Relaxed structures from a DFT study of Be on Al's site next to a vacancy of N in AlN (P63mc)

They can include metastable forms, forms that only their symmetry keeps from distorting, and reference structures, such as a clean host or a free molecule. Many lattices were held, and may come from another functional. Learned potentials proposed many of the starting structures, and made any amorphous part.

A supercell with the defect (35 Al, 1 Be and 35 N atoms, charge +2), relaxed in r2SCAN:
71
Lattice="-7.7678 -2.6908 -4.9789 7.7678 2.6908 -4.9789 4.6607 -8.0725 4.9789" pbc="T T T"
N 1.556 -0.891 -8.069
N -1.559 -0.879 -8.047
Al -0.005 -1.785 -7.465
N -1.544 -4.474 -5.578
N 1.546 -4.471 -5.607
N 4.656 -4.491 -5.573
N -3.099 -1.8 -5.578
N -0.017 -1.78 -5.566
N 3.11 -1.788 -5.568
N 4.672 0.905 -5.577
Al 4.654 -6.288 -4.964
Al 1.628 -6.238 -5.041
Al -3.089 -3.623 -4.981
Al 0.006 -3.573 -4.975
Al 3.054 -3.576 -4.982
Al -1.561 -0.851 -4.969
Al 1.539 -0.907 -4.973
Al 4.64 -0.86 -4.981
Al 6.228 1.8 -4.973
Al 5.898 -3.399 -4.841
Al 0.011 -7.17 -3.124
N -4.65 -6.272 -3.083
N -1.569 -6.267 -3.104
N 1.578 -6.263 -3.129
N 4.645 -6.284 -3.073
N 7.766 -6.268 -3.056
N -3.103 -3.582 -3.086
N 0.015 -3.601 -3.071
N 3.105 -3.595 -3.083
N 6.224 -3.591 -3.058
N -1.545 -0.901 -3.081
N 1.556 -0.896 -3.076
N 4.665 -0.897 -3.086
N 7.767 -0.884 -3.083
Al -3.111 -7.179 -2.506
Al 6.172 -7.19 -2.472
Al -4.661 -4.483 -2.493
Al -1.543 -4.477 -2.505
Al 4.629 -4.509 -2.471
Al 7.81 -4.46 -2.496
Al -3.062 -1.801 -2.477
Al 0.005 -1.803 -2.493
Al 3.104 -1.797 -2.496
Al 9.32 -1.785 -2.528
Al 6.229 -1.75 -2.478
Al 4.67 0.902 -2.504
Al 3.078 -7.165 -2.443
Al 1.554 -4.508 -2.446
N -1.559 -9.871 -0.595
N 6.197 -7.187 -0.595
N -1.557 -4.476 -0.6
N 4.652 -4.484 -0.596
N 10.899 -4.488 -0.621
N -0.008 -1.823 -0.593
N 3.108 -1.793 -0.593
N 3.043 -7.119 -0.546
N 1.569 -4.565 -0.548
N 7.775 -4.482 -0.501
Al 7.761 -6.344 -0.057
Al 6.16 -3.556 -0.056
Al 4.651 -6.279 0.001
Al 0.031 -3.623 0.008
Al 3.098 -3.588 -0.001
Al 1.527 -0.951 -0.005
Al 0.005 -9.342 0.14
Be 1.938 -6.055 0.177
N 1.564 -6.272 1.841
N 4.672 -6.271 1.897
N 7.768 -6.299 1.874
Al 3.115 -7.179 2.456
Al 6.207 -7.179 2.473

A supercell with the defect (35 Al, 1 Be and 35 N atoms, charge +2), relaxed in HSE06:
71
Lattice="-7.7678 -2.6908 -4.9789 7.7678 2.6908 -4.9789 4.6607 -8.0725 4.9789" pbc="T T T"
N 1.557 -0.89 -8.07
N -1.558 -0.878 -8.046
Al -0.004 -1.785 -7.466
N -1.543 -4.475 -5.578
N 1.545 -4.471 -5.608
N 4.655 -4.491 -5.572
N -3.1 -1.8 -5.578
N -0.018 -1.78 -5.566
N 3.11 -1.788 -5.568
N 4.672 0.906 -5.577
Al 4.654 -6.289 -4.964
Al 1.629 -6.238 -5.042
Al -3.088 -3.624 -4.982
Al 0.006 -3.574 -4.975
Al 3.051 -3.577 -4.983
Al -1.56 -0.85 -4.969
Al 1.539 -0.907 -4.973
Al 4.639 -0.858 -4.982
Al 6.228 1.801 -4.973
Al 5.886 -3.393 -4.836
Al 0.012 -7.169 -3.122
N -4.65 -6.271 -3.083
N -1.567 -6.268 -3.104
N 1.577 -6.264 -3.13
N 4.646 -6.284 -3.072
N 7.766 -6.268 -3.056
N -3.104 -3.581 -3.087
N 0.015 -3.602 -3.071
N 3.105 -3.595 -3.084
N 6.224 -3.592 -3.058
N -1.545 -0.9 -3.081
N 1.556 -0.896 -3.076
N 4.665 -0.898 -3.086
N 7.767 -0.885 -3.083
Al -3.111 -7.178 -2.507
Al 6.172 -7.19 -2.471
Al -4.661 -4.482 -2.494
Al -1.543 -4.477 -2.506
Al 4.629 -4.509 -2.471
Al 7.811 -4.459 -2.495
Al -3.062 -1.8 -2.477
Al 0.005 -1.803 -2.494
Al 3.105 -1.797 -2.497
Al 9.321 -1.785 -2.53
Al 6.23 -1.75 -2.478
Al 4.671 0.901 -2.505
Al 3.079 -7.164 -2.442
Al 1.555 -4.508 -2.446
N -1.559 -9.871 -0.594
N 6.196 -7.187 -0.595
N -1.558 -4.476 -0.6
N 4.652 -4.484 -0.595
N 10.899 -4.488 -0.621
N -0.009 -1.824 -0.593
N 3.108 -1.792 -0.593
N 3.041 -7.117 -0.544
N 1.569 -4.567 -0.547
N 7.776 -4.482 -0.504
Al 7.76 -6.343 -0.058
Al 6.16 -3.556 -0.057
Al 4.651 -6.278 0.001
Al 0.031 -3.623 0.008
Al 3.097 -3.589 -0.001
Al 1.525 -0.953 -0.007
Al 0.005 -9.354 0.145
Be 1.941 -6.053 0.18
N 1.564 -6.272 1.838
N 4.673 -6.271 1.898
N 7.768 -6.298 1.874
Al 3.115 -7.178 2.455
Al 6.208 -7.18 2.472

A supercell with the defect (35 Al, 1 Be and 35 N atoms, charge +2), relaxed in PBEsol:
71
Lattice="-7.7678 -2.6908 -4.9789 7.7678 2.6908 -4.9789 4.6607 -8.0725 4.9789" pbc="T T T"
N 1.557 -0.89 -8.07
N -1.558 -0.877 -8.047
Al -0.004 -1.784 -7.467
N -1.542 -4.474 -5.576
N 1.546 -4.472 -5.609
N 4.656 -4.494 -5.574
N -3.096 -1.798 -5.58
N -0.017 -1.78 -5.567
N 3.111 -1.789 -5.569
N 4.672 0.905 -5.575
Al 4.651 -6.29 -4.964
Al 1.626 -6.239 -5.041
Al -3.091 -3.621 -4.983
Al 0.008 -3.573 -4.976
Al 3.057 -3.578 -4.983
Al -1.56 -0.851 -4.971
Al 1.54 -0.907 -4.974
Al 4.641 -0.863 -4.982
Al 6.228 1.801 -4.973
Al 5.909 -3.405 -4.845
Al 0.012 -7.17 -3.099
N -4.651 -6.271 -3.083
N -1.57 -6.266 -3.099
N 1.58 -6.262 -3.128
N 4.644 -6.285 -3.073
N 7.765 -6.266 -3.051
N -3.105 -3.58 -3.086
N 0.017 -3.601 -3.071
N 3.105 -3.595 -3.084
N 6.226 -3.593 -3.054
N -1.545 -0.901 -3.081
N 1.556 -0.897 -3.076
N 4.665 -0.899 -3.086
N 7.767 -0.883 -3.084
Al -3.114 -7.18 -2.508
Al 6.173 -7.19 -2.473
Al -4.661 -4.483 -2.495
Al -1.544 -4.475 -2.508
Al 4.631 -4.509 -2.473
Al 7.811 -4.459 -2.488
Al -3.064 -1.8 -2.478
Al 0.005 -1.803 -2.495
Al 3.105 -1.798 -2.498
Al 6.229 -1.752 -2.479
Al 9.319 -1.786 -2.532
Al 4.672 0.899 -2.506
Al 3.079 -7.165 -2.441
Al 1.556 -4.507 -2.445
N -1.562 -9.869 -0.597
N 6.194 -7.187 -0.594
N -1.554 -4.474 -0.603
N 4.651 -4.485 -0.594
N 10.897 -4.489 -0.623
N -0.009 -1.823 -0.593
N 3.107 -1.793 -0.594
N 3.034 -7.117 -0.543
N 1.566 -4.573 -0.547
N 7.775 -4.482 -0.505
Al 7.759 -6.341 -0.056
Al 6.162 -3.557 -0.055
Al 4.647 -6.279 0
Al 0.032 -3.621 0.007
Al 3.096 -3.59 -0.002
Al 1.528 -0.948 -0.007
Al 0.005 -9.329 0.137
Be 1.932 -6.058 0.178
N 1.561 -6.274 1.834
N 4.67 -6.272 1.897
N 7.768 -6.301 1.878
Al 3.112 -7.179 2.453
Al 6.205 -7.181 2.471

A supercell with the defect (35 Al, 1 Be and 35 N atoms, charge +2), relaxed in RPBE:
71
Lattice="-7.7678 -2.6908 -4.9789 7.7678 2.6908 -4.9789 4.6607 -8.0725 4.9789" pbc="T T T"
N 1.558 -0.889 -8.07
N -1.557 -0.878 -8.048
Al -0.003 -1.784 -7.468
N -1.543 -4.475 -5.575
N 1.547 -4.473 -5.609
N 4.661 -4.496 -5.575
N -3.097 -1.794 -5.581
N -0.018 -1.779 -5.567
N 3.111 -1.79 -5.569
N 4.671 0.905 -5.575
Al 4.651 -6.29 -4.964
Al 1.623 -6.241 -5.038
Al -3.092 -3.62 -4.983
Al 0.009 -3.573 -4.977
Al 3.059 -3.579 -4.984
Al -1.56 -0.85 -4.97
Al 1.541 -0.907 -4.975
Al 4.643 -0.865 -4.982
Al 6.228 1.8 -4.974
Al 5.916 -3.409 -4.849
Al 0.012 -7.17 -3.082
N -4.651 -6.272 -3.083
N -1.569 -6.268 -3.092
N 1.578 -6.263 -3.121
N 4.644 -6.285 -3.072
N 7.765 -6.262 -3.056
N -3.105 -3.58 -3.086
N 0.017 -3.6 -3.072
N 3.105 -3.596 -3.083
N 6.228 -3.595 -3.058
N -1.546 -0.901 -3.081
N 1.556 -0.896 -3.076
N 4.666 -0.9 -3.086
N 7.767 -0.884 -3.083
Al -3.114 -7.181 -2.508
Al 6.174 -7.188 -2.474
Al -4.661 -4.483 -2.496
Al -1.543 -4.473 -2.508
Al 4.632 -4.508 -2.473
Al 7.811 -4.459 -2.491
Al -3.066 -1.799 -2.479
Al 0.005 -1.802 -2.495
Al 3.105 -1.798 -2.498
Al 6.23 -1.753 -2.479
Al 9.319 -1.788 -2.533
Al 4.673 0.899 -2.506
Al 3.079 -7.166 -2.44
Al 1.556 -4.507 -2.445
N -1.561 -9.864 -0.598
N 6.194 -7.186 -0.593
N -1.551 -4.476 -0.604
N 4.652 -4.485 -0.594
N 10.896 -4.489 -0.623
N -0.008 -1.822 -0.593
N 3.107 -1.794 -0.595
N 3.027 -7.118 -0.544
N 1.563 -4.577 -0.548
N 7.775 -4.482 -0.511
Al 7.759 -6.338 -0.053
Al 6.164 -3.559 -0.051
Al 4.644 -6.28 -0.002
Al 0.033 -3.622 0.007
Al 3.094 -3.592 -0.003
Al 1.529 -0.946 -0.008
Al 0.005 -9.321 0.132
Be 1.928 -6.06 0.176
N 1.557 -6.275 1.828
N 4.669 -6.272 1.896
N 7.767 -6.299 1.886
Al 3.109 -7.178 2.452
Al 6.203 -7.18 2.471
